First-principles data

Task: estimate the r²SCAN+rVV10 result for C16H10AgClN2O4 [Pc].
Answer: mean Ag Bader volume 19.9 Å3, mean C Bader volume 10.1 Å3, mean O Bader volume 16.7 Å3, mean N Bader volume 13.0 Å3, mean H Bader volume 5.9 Å3 and mean Cl Bader volume 5.4 Å3

Q: What does r²SCAN give for Sc4O [Cmce]?
A: The mean Sc Bader volume is 21.1 Å3 and the mean O Bader volume is 12.4 Å3.

Task: estimate the r²SCAN+rVV10 result for C$_{34}$H$_{26}$O$_{4}$ [#2].
Answer: mean C Bader volume 9.8 Å3, mean H Bader volume 6.3 Å3 and mean O Bader volume 17.5 Å3

Q: What does r²SCAN give for Ca$_{2}$RhTaO$_{6}$ [#14]?
A: The mean Ca Bader volume is 11.3 Å3, the mean Rh Bader volume is 11.7 Å3, the mean Ta Bader volume is 8.9 Å3 and the mean O Bader volume is 12.3 Å3.

Q: What does r²SCAN give for TlLa$_{2}$IO$_{8}$ [#12]?
A: The mean Tl Bader volume is 19.9 Å3, the mean La Bader volume is 18.6 Å3, the mean I Bader volume is 8.5 Å3 and the mean O Bader volume is 14.6 Å3.

Task: estimate the r²SCAN result for Hf$_{3}$Sb [#82].
Answer: mean Hf Bader volume 19.7 Å3 and mean Sb Bader volume 29.7 Å3

Task: estimate the r²SCAN result for Cr$_{3}$Pt$_{12}$In [#123].
Answer: mean Cr Bader volume 9.5 Å3, mean Pt Bader volume 16.8 Å3 and mean In Bader volume 12.7 Å3

Task: estimate the r²SCAN+rVV10 result for C$_{11}$H$_{15}$N$_{5}$O$_{2}$ [#2].
Answer: mean C Bader volume 7.4 Å3, mean H Bader volume 5.5 Å3, mean O Bader volume 17.7 Å3 and mean N Bader volume 14.8 Å3